Calculated properties

scheelite-type lutetium orthovanadate in I4_1/a, (101) face, 4.5 Å film by r²SCAN+D3(BJ)-ATM -> ionization potential 7.33 eV
TiSn3S2Se6, Te incorporated on the S sublattice (TeS) (next to 2 Sn and 1 Ti) in a sheet, 25% Te by HLE17 (remark: doubtful) -> ionization potential 7.30 eV
Cd2SeTe in I-42d, (110) surface, 4.4 Å film by DFT-r2SCAN -> ionization potential 5.80 eV
rhombohedral CaHfO3 (calcium hafnate) in R-3, (11-20) face, 5.5 Å film by DFT (LDA) -> ionization potential 6.24 eV
BaScAuSe3 in P21/m, (010) surface, 10.2 Å film by DFT (LDA) -> ionization potential 5.14 eV
SnH2F2 in P21, sheet, 1 layer by HSE06+D3(BJ) -> ionization potential 6.72 eV
tetragonal MgAg2GeSe4 in I-4, (100) face, 5.9 Å film by DFT-r2SCAN -> ionization potential 5.90 eV
tetragonal Pb3Sn2S4Se in I4mm, (100) face, 6.2 Å film by optB88-vdW (remark: doubtful: the cells may differ in a second way, such as a distortion that only some of them made, so their differences needn't come from the stated change) -> ionization potential 4.36 eV